With r2SCAN, we obtain for tetragonal Hf2RhZn [P4/mmm, tetragonal] a unit cell dimension a of 3.298 Å, a unit-cell edge length c of 6.422 Å, a calculated density of 12.48 g/cc and a mean nearest-neighbour (NN) spacing of 2.823 Å.
With PBEsol, we obtain for La2CrMoO8 [C2] (+1% uniaxial strain along [001]) a unit cell dimension a of 7.269 Å, a lattice parameter b of 11.60 Å, a unit-cell edge length c of 5.143 Å, a calculated density of 5.755 g/cc, a mean nearest-neighbour (NN) spacing of 1.890 Å and a minimum first-shell distance around Mo of 1.784 Å.